Computed values

Task: estimate the PBEsol result for the (100) surface of Cu2Sb-type MnAlGe (space group P4/nmm) (9.6 Å film).
Answer: total magnetic moment per atom 0.8 μB per atom

Q: What does r2SCAN give for the (001) surface of α-cristobalite SiO2 (space group P41212) (7.1 Å film) (remark: doubtful: it includes the strain energy of another functional's geometry)?
A: The γ_surf is 2.1 J/m2.
In experiments on SiO2 (amorphous), the mean surface energy is 0.26 J/m² (296 K, total surface energy, anhydrous, heat of solution).

Q: What does PBEsol+D3 give for the rocksalt magnesium selenide (110) surface (space group Fm-3m, No. 225) (5.8 Å thick)?
A: The CBM depth below vacuum is 4.4 eV.

Task: estimate the PBEsol result for the (001) surface of monoclinic ZrO2 (space group P21/c) (10.4 Å film).
Answer: average nearest-neighbor distance 2.016 Å, separation of the film's two opposite outermost atomic planes 9.959 Å and shortest interatomic distance 1.964 Å

Q: What does HSE06 give for W2MoCrN4 (space group Cm, No. 8)?
A: The total magnetic moment per atom is 0.4 μB per atom.

Q: What does PBEsol give for a neutral missing selenium atom (v_Se) (next to 3 Cd and 1 Zn) in CdZn3S2Se2 (space group P3m1, No. 156) (32-atom simulation cell)?
A: The computed widest band gap in the vicinity of the Fermi level is 1.449 eV and the computed E_LUMO − E_HOMO is 1.449 eV.

Task: estimate the PBE result for the (110) surface of Ni2GeSi (space group Pmm2) (9.1 Å film).
Answer: WF 4.6 eV

Q: What does revPBE give for the (010) surface of Ga5P2As3 (space group Cm) (3.9 Å film)?
A: The CBM depth below vacuum is 3.4 eV.

Q: What does HSE06@PBE give for the orthorhombic calcium chloride (010) surface (space group Pnnm, No. 58) (19.2 Å thick)?
A: The computed energy band gap is 6.8 eV.
Measurements on bulk CaCl2 (Pnnm) find a band gap of 10.5 eV (single crystal, XPS and quantum yield).

Q: What does PBEsol give for Cs3TeH (space group Pm-3m)?
A: The a-axis length is 5.774 Å, the theoretical density is 4.550 g/cc, the average nearest-neighbor distance is 3.126 Å and the mean bond length at the Cs site for 2-fold coordination is 2.887 Å.

Q: What does PBE give for a (11-20)-oriented film of LiSn2As2 (roughly 8 Å in thickness, outermost Sn sites occupied by Ga)?
A: The WF is 4.4 eV.

Task: estimate the PBE result for the (010) surface of CoAl6 (space group Immm) (7.5 Å film).
Answer: average nearest-neighbor distance 2.510 Å, separation of the film's two opposite outermost atomic planes 6.535 Å and shortest interatomic distance 2.287 Å

Task: estimate the PET-OMat-S+D3(BJ) (machine-learned potential) result for Sn2SeS3 (space group P-3m1).
Answer: E_f -0.5 eV per atom

Q: What does SevenNet-0 (machine-learned potential) give for TaV (space group P2_1/m, No. 11)?
A: The volume per atom is 16 A^3/atom.

Q: What does PBE give for neutral boron in an interstitial position (B_i) in spinel cobalt(II,III) oxide (28-atom simulation cell)?
A: The largest atomic shift in the host crystal is 0.840 Å.

Task: estimate the PBE result for rocksalt lutetium monoselenide.
Answer: electronic DOS in a window of about ±0.2 eV centered on the Fermi energy 0.453 states/eV per atom and mean magnitude of the group velocity on the Fermi surface 8.950 10⁵ m/s

Task: estimate the r2SCAN result for ThPb (space group R-3m, No. 166).
Answer: a-axis length 3.535 Å, cell length c 16.83 Å, theoretical density 12.02 g/cc, average nearest-neighbor distance 3.469 Å and shortest interatomic distance 3.469 Å
Measurements on ThPb (tetragonal, related to α-ThSi2, I41/amd) find a density of 12.51 g/cm³ (X-ray density, X-ray powder diffraction).

Task: estimate the PBE+D3(BJ) result for VSn2S3Se3 (space group Cm, No. 8).
Answer: a-axis length 13.03 Å, lattice constant b 3.621 Å, cell length c 8.592 Å, theoretical density 5.197 g/cc, average nearest-neighbor distance 2.518 Å and conventional-cell β 101.6 degrees

Q: What does PBEsol give for a neutral missing sodium atom (v_Na) in Cs2NaAsO4 (space group P2_1/m, No. 11) (32-atom simulation cell)?
A: The total magnetic moment per cell is 1 Bohr magnetons and the largest single-site spin moment (m_max) is 0.115 Bohr magnetons.

Task: estimate the PET-MAD-S 1.6 (machine-learned potential) result for CuAlW2O8 (space group C2/c, No. 15).
Answer: bulk modulus 164 GPa

Task: estimate the PBEsol result for Ge2BiSbTe4Se (space group Cm, No. 8).
Answer: E_f -0.1 eV per atom

Task: estimate the PBE result for hexagonal close-packed lithium.
Answer: out-of-plane (c-axis) ρλ product 9.559 10⁻¹⁶ Ω m²

Task: estimate the r2SCAN result for a neutral missing gold atom (v_Au) in fluorite-type AuGa2 (24-atom simulation cell).
Answer: mean outward NN displacement Δr around the defect -0.205 Å and largest atomic shift in the host crystal 0.205 Å

Task: estimate the SCAN result for an ultrathin sheet of InGaSeTe (space group R3m, No. 160) (number of layers: 3) (remark: doubtful).
Answer: CBM depth below vacuum 3.6 eV

Task: estimate the PBE+D3 result for the (010) surface of GeSi2N4 (space group P21/m) (5.9 Å film) (remark: doubtful: it includes the strain energy of another functional's geometry).
Answer: γ_surf 2.5 J/m2

Q: What does HSE06@PBE give for the LaBiS3 (11-20) surface (space group P3m1, No. 156) (9.2 Å thick)?
A: The computed smallest direct gap is 2.742 eV.

Task: estimate the SevenNet-l3i5 (machine-learned potential) result for substitutional selenium on the sulfur site (Se_S) in chalcopyrite copper indium sulfide (1 out of 16).
Answer: substitutional energy 0.1 eV

Q: What does rev-vdW-DF2 give for As substituting for S (next to 3 Mo) in TiMoS2Se2 (space group P3m1) (25% As)?
A: The electronic DOS in a window of about ±0.4 eV centered on the Fermi energy is 0.509 states/eV per atom.

Q: What does r2SCAN give for InGaBi2 (space group R-3m, No. 166)?
A: The electronic DOS in a window of about ±0.2 eV centered on the Fermi energy is 0.595 states/eV per atom and the mean magnitude of the group velocity on the Fermi surface is 9.425 10⁵ m/s.

Task: estimate the LDA+U result for V substituting for Mo in WMoO6 (space group P4mm) (1 in 4).
Answer: computed widest band gap in the vicinity of the Fermi level 0.254 eV and computed E_LUMO − E_HOMO 0.000 eV

Q: What does r2SCAN give for the (100) surface of orthorhombic Cu2GeSe3 (space group Imm2) (6.1 Å film)?
A: The computed energy band gap is 0.0 eV.
Experimentally, bulk Cu2GeSe3 (Imm2) has a band gap of 0.8 eV (thermal gap).

Q: What does HSE06 give for Mg2TiGeO6 (space group R3, No. 146)?
A: The computed energy band gap is 5.1 eV.